DFT results

GeMg2O6Si (R3) by HSE06@PBE => calculated E_gap 6.88 eV
N2OTi2(110) slab (Cmc21), 5.2 Å thin film by PBE (remark: doubtful: the cells may differ in a second way, such as a distortion that only some of them made, so their differences needn't come from the stated change) => calculated E_gap 2.21 eV
ScGe2SbS5 (P3m1), sheet, 1 layer by LDA => calculated E_gap 0.85 eV
Al2NP(11-20) slab (P3m1), 3.5 Å thin film by PBEsol => calculated E_gap 2.61 eV
S2Se4W3, ultrathin sheet by rev-vdW-DF2 => calculated E_gap 1.67 eV
Hf3CN2 (I4/mmm), (001) surface, 6.9 Å film by PBE => calculated E_gap 0.00 eV
NiPtSi2, (010)-oriented film, approximately 11 Å thick, indexed in the ordered unit cell, with Al on the outermost Si sites by PBEsol => calculated E_gap 0.00 eV
wurtzite InSb (P63mc), (11-20) surface, 4.5 Å film by LDA => calculated E_gap 1.24 eV; vs experimental value: bulk InSb (zincblende, F-43m): band gap 0.18 eV (298 K)
AlN, (0001) film, about 15 Å thick, with In for the outermost Al by HSE06@PBE => calculated E_gap 1.05 eV
Sb2Se3 (Pnma), ultrathin sheet, number of layers: 2 by PBEsol+D3 => calculated E_gap 0.72 eV; vs experimental value: bulk Sb2Se3 (orthorhombic, Pnma): band gap 1.2 eV
tolbachite (CuCl2) (C2/m) by PBE+D3(BJ) (remark: doubtful: the gap is so narrow that the bands may be crossed or inverted) => calculated E_gap 0.06 eV
AuIrSn2Zr2(11-20) slab (R3m), 4.5 Å thin film by HSE06@PBE (remark: doubtful: the step to a band edge, which was taken from another method's bands, may not hold here) => calculated E_gap 0.54 eV